Computed values

| crystal | symmetry | functional | result |
|---|---|---|---|
| perovskite NaMnF3 | - | r²SCAN+U | largest altermagnetic splitting between spin-up and spin-down bands 0.02 eV; average altermagnetic spin splitting 0.002 eV; stabilization energy of the best altermagnetic state over the best non-altermagnetic state 7.9 meV per magnetic atom |
| Lu2NpSc2Pt5 | Cmcm | DFT-r2SCAN | density 13.51 g/cm3; formation energy with respect to competing phases 29 meV atom⁻¹; cohesive energy 6.21 eV/atom; N(EF) 0.62 per eV per atom |